Calculated properties

compound, functional, result
AlClI2 adsorbed on Al-terminated Ni2Al3(10-11), rev-vdW-DF2, "ΔZPE_ads 0.01 eV; net charge of the adsorbed species by Bader analysis -1.21 e; adsorbate-induced work function change, one adsorbate per 1.21 nm² 0.74 eV; harmonic ν_max of the adsorbate 499 1/cm"
adsorbed NH₃ on Rh(100), rev-vdW-DF2, "ΔZPE_ads 0.1 eV; net charge of the adsorbed species by Bader analysis 0.18 e; adsorbate-induced work function change, one adsorbate per 1.16 nm² -0.82 eV; harmonic ν_max of the adsorbate 3443 1/cm"